{"compound": "monoclinic Cu2GeS3(010)/triclinic In4Sn3O12(001) junction", "method": "r2SCAN+rVV10 with HSE06 band edges", "valence-band offset (Cu2GeS3 minus In4Sn3O12) [eV]": 2.57, "conduction-band offset (Cu2GeS3 minus In4Sn3O12) [eV]": 1.02}
{"compound": "zircon-type ZrSiO4(110)/SiO2(101) (P4_12_12) junction", "method": "r2SCAN+rVV10 with HSE06 band edges", "valence-band offset (ZrSiO4 minus SiO2) [eV]": 0.0442, "conduction-band offset (ZrSiO4 minus SiO2) [eV]": -1.02}
{"compound": "orthorhombic GeSe(100)/cubic BaSe(100) junction", "method": "r2SCAN+rVV10 with HSE06 band edges", "valence-band offset (GeSe minus BaSe) [eV]": 0.611, "conduction-band offset (GeSe minus BaSe) [eV]": -0.725}
{"compound": "perovskite YScO3(001)/cubic GaAs(110) junction", "method": "r2SCAN+rVV10 with HSE06 band edges", "valence-band offset (YScO3 minus GaAs) [eV]": -2.54, "conduction-band offset (YScO3 minus GaAs) [eV]": 2.46}
{"compound": "rhombohedral TlErS2(0001)/orthorhombic LiC(101) junction", "method": "r2SCAN+rVV10 with HSE06 band edges", "remark": "4f levels left out", "valence-band offset (TlErS2 minus LiC) [eV]": 2.50, "conduction-band offset (TlErS2 minus LiC) [eV]": -0.332}
{"compound": "cubic RuSi(110)/trigonal SiO2(01-11) junction", "method": "r2SCAN+rVV10 with HSE06 band edges", "valence-band offset (RuSi minus SiO2) [eV]": 4.06, "conduction-band offset (RuSi minus SiO2) [eV]": -3.11}
{"compound": "rock-salt NdN(100)/cubic Ar(100) junction", "method": "r2SCAN+rVV10 with HSE06 band edges", "remark": "4f levels left out", "valence-band offset (NdN minus Ar) [eV]": 7.85, "conduction-band offset (NdN minus Ar) [eV]": -2.06}
{"compound": "perovskite PrScO3(001)/cubic Mg2Sn(110) junction", "method": "r2SCAN+rVV10 with HSE06 band edges", "remark": "4f levels left out", "valence-band offset (PrScO3 minus Mg2Sn) [eV]": -4.36, "conduction-band offset (PrScO3 minus Mg2Sn) [eV]": 1.66}
{"compound": "Fm-3m NaBr(100) on Cmme Pb2OClF(010)", "method": "r2SCAN+rVV10 with HSE06 band edges", "valence-band offset (NaBr minus Pb2OClF) [eV]": 0.0456, "conduction-band offset (NaBr minus Pb2OClF) [eV]": 2.05}
{"compound": "F-43m AlP(100) on P-43m Cu3NbS4(100), fit 2", "method": "r2SCAN+rVV10 with HSE06 band edges", "valence-band offset (AlP minus Cu3NbS4) [eV]": 1.32, "conduction-band offset (AlP minus Cu3NbS4) [eV]": 1.01}
{"compound": "R-3m NaInSe2(11-20) on I-42d CuInSe2(110), fit 2", "method": "r2SCAN+rVV10 with HSE06 band edges", "valence-band offset (NaInSe2 minus CuInSe2) [eV]": -0.728, "conduction-band offset (NaInSe2 minus CuInSe2) [eV]": 0.312}
{"compound": "tetragonal Ga2AsP(112) [zincblende (110)]/C-type Dy2O3(110) junction", "method": "r2SCAN+rVV10 with HSE06 band edges", "remark": "4f levels left out", "valence-band offset (Ga2AsP minus Dy2O3) [eV]": 3.44, "conduction-band offset (Ga2AsP minus Dy2O3) [eV]": -0.297}
{"compound": "monoclinic LaNbO4(110)/cubic Ge(111) junction, coincidence cell 2", "method": "r2SCAN+rVV10 with HSE06 band edges", "valence-band offset (LaNbO4 minus Ge) [eV]": -3.59, "conduction-band offset (LaNbO4 minus Ge) [eV]": 1.00}
{"compound": "orthorhombic Sr3Sn2O7(100)/cubic LaN(100) junction", "method": "r2SCAN+rVV10 with HSE06 band edges", "valence-band offset (Sr3Sn2O7 minus LaN) [eV]": -2.86, "conduction-band offset (Sr3Sn2O7 minus LaN) [eV]": 0.631}
{"compound": "hexagonal CuAlO2(10-10)/tetragonal SrWO4(001) junction", "method": "r2SCAN+rVV10 with HSE06 band edges", "valence-band offset (CuAlO2 minus SrWO4) [eV]": 2.14, "conduction-band offset (CuAlO2 minus SrWO4) [eV]": -0.310}
{"compound": "monoclinic SrGa4O7(001)/tetragonal SnO2(100) junction, coincidence cell 2", "method": "r2SCAN+rVV10 with HSE06 band edges", "valence-band offset (SrGa4O7 minus SnO2) [eV]": 0.353, "conduction-band offset (SrGa4O7 minus SnO2) [eV]": 1.87}
{"compound": "P41212 SiO2(101) on R-3 MgTiO3(0001)", "method": "r2SCAN+rVV10 with HSE06 band edges", "valence-band offset (SiO2 minus MgTiO3) [eV]": -3.47, "conduction-band offset (SiO2 minus MgTiO3) [eV]": -1.18}
{"compound": "orthorhombic GeS(100)/TiO2(101) (P4_2/mnm) junction", "method": "r2SCAN+rVV10 with HSE06 band edges", "valence-band offset (GeS minus TiO2) [eV]": 2.42, "conduction-band offset (GeS minus TiO2) [eV]": 0.736}
{"compound": "P4/nmm LiOH(001) on Pm-3m CsPbF3(100)", "method": "r2SCAN+rVV10 with HSE06 band edges", "valence-band offset (LiOH minus CsPbF3) [eV]": -2.25, "conduction-band offset (LiOH minus CsPbF3) [eV]": 1.18}
{"compound": "zircon-type NbBO4(100)/tetragonal BaTiO3(110) junction", "method": "r2SCAN+rVV10 with HSE06 band edges", "valence-band offset (NbBO4 minus BaTiO3) [eV]": -0.125, "conduction-band offset (NbBO4 minus BaTiO3) [eV]": 0.894}
{"compound": "I4/mmm CsAuCl3(100) on P42/nmc ZrO2(001), fit 2", "method": "r2SCAN+rVV10 with HSE06 band edges", "valence-band offset (CsAuCl3 minus ZrO2) [eV]": 1.81, "conduction-band offset (CsAuCl3 minus ZrO2) [eV]": -3.04}
{"compound": "P-3m1 SrMg2As2(10-11) on P-4m2 AlInAs2(112) [zincblende (110)]", "method": "r2SCAN+rVV10 with HSE06 band edges", "valence-band offset (SrMg2As2 minus AlInAs2) [eV]": 0.129, "conduction-band offset (SrMg2As2 minus AlInAs2) [eV]": 0.589}
{"compound": "R-3m CaCN2(01-12) on Cc Cu2SnS3(010)", "method": "r2SCAN+rVV10 with HSE06 band edges", "valence-band offset (CaCN2 minus Cu2SnS3) [eV]": -2.06, "conduction-band offset (CaCN2 minus Cu2SnS3) [eV]": 2.20}
{"compound": "F-43m ZnSe(100) on Fm-3m BaO(100)", "method": "r2SCAN+rVV10 with HSE06 band edges", "valence-band offset (ZnSe minus BaO) [eV]": 0.890, "conduction-band offset (ZnSe minus BaO) [eV]": 0.00461}